Calculated properties

With vdW-DF-cx, we obtain for the (010) surface of Ga2AlP3 in Cc (11.6 Å film) (remark: doubtful: it includes the strain energy of another functional's geometry) a surface energy σ of 1.1 J m⁻².
Calculations on a neutral missing Zn atom (4-fold site) in Sr-Pd-Zn-Al compound Sr₂Pd₄Zn₃Al in P4̄m2, #115 (30-atom supercell, referenced to the pure elements) with PBEsol yield a formation energy of 1.3 eV.
With r2SCAN, we obtain for the (110) facet of Sc-Zr-Zn compound ScZrZn₂ in P4/mmm, #123 (11.5 Å thick film) a workfunction of 3.9 eV.
Calculations on an isolated sheet of Hf₂Ti₂VSe₁₀ (hafnium titanium vanadium selenide) with PBEsol yield a workfunction of 5.4 eV.
With r2SCAN, we obtain for Pt2CoNiAl6 in Pm a theoretical density of 7.563 g cm⁻³, a mean nearest-neighbor separation of 2.439 angstrom, a lattice parameter a of 5.051 angstrom, a length of lattice vector b of 4.093 angstrom, a lattice parameter c of 7.112 angstrom and an interaxial angle β in the conventional cell of 90.17 deg.
With r2SCAN+D3(BJ), we obtain for an isolated sheet of FeRhSe₂ (iron rhodium selenide) in P4̄m2, #115 (1L nanosheet) a mean nearest-neighbor separation of 2.361 angstrom, a thickness excluding van der Waals radii of 2.813 angstrom and a lattice parameter a of 3.792 angstrom.
Calculations on the (010) facet of Ti-V-Mo compound TiV₆Mo₅ in Cmmm, #65 (19.4 Å thick film) with vdW-DF3-opt2 yield an electronic DOS in a window of about ±0.2 eV centered on the Fermi energy of 1.099 states/eV per atom.
With HSE06, we obtain for the (101̄0) facet of Hf₆VAs₂ (hafnium vanadium arsenide) in P6̄2m, #189 (19.1 Å thick film) a workfunction of 3.5 eV.
With PBEsol, we obtain for a neutral native Ca interstitial in Ca-Pt-Zn-Ga compound Ca₂Pt₄Zn₃Ga in P4̄m2, #115 (30-atom supercell, referenced to the pure elements) a formation energy of 1.7 eV.
Calculations on the Ti-Ni compound TiNi₂ in Fmmm, #69 with PBEsol+DMFT yield a calculated Eg of 0.0 eV.
With PBEsol, we obtain for the (001) facet of AlGa₂InIrCa in Pmma, #51 (7.1 Å thick film) a surface energy σ of 1.1 J m⁻².
With SevenNet-l3i5 (machine-learned potential), we obtain for SiSn in P3̄m1, #164 an E_f of 0.2 eV/atom.
With PBEsol+U, we obtain for Ba2V3O9 in P21 a maximum local spin moment of 1.007 μ_B.
Calculations on In at the Mg position in MgZnSe₂ (magnesium zinc selenide) in I4̄2d, #122 (1 out of 8) with r2SCAN yield a substitutional energy of 2.6 eV.
With r2SCAN+rVV10+SOC, we obtain for the (110) surface of Cs2RbGaF6 in Fm-3m (12.9 Å film) a conduction band minimum below the vacuum level of 1.2 eV.
Calculations on Hf2Zr2TaSe10 in P-3m1 with rVV10 yield an electronic DOS in a window of about ±0.4 eV centered on the Fermi energy of 0.253 states/eV per atom.